formula	method	valence offset (film less substrate) [eV]	conduction offset (film less substrate) [eV]
P42/nmc ZrO2(100)/P-4m2 InGaSb2(100) [zincblende (110)] interface	r2SCAN+rVV10 with HSE06 band edges	-3.84	1.74
R-3c GaBO3(10-14)/Pm-3m SrTiO3(110) interface	r2SCAN+rVV10 with HSE06 band edges	-1.07	1.90